Calculated properties

Task: estimate the r²SCAN+rVV10 result for Ia-3 La2O3(110) on Fd-3m ZnGa2O4(110).
Answer: work of separation 1.36 J m⁻², shortest interfacial contact distance 1.86 Å and potential step due to the interface dipole -2.18 eV

Task: estimate the r²SCAN+rVV10 result for the Mo2B(001)/BaMgF4(010) interface.
Answer: shortest interfacial contact distance 2.27 Å and potential step due to the interface dipole 1.99 eV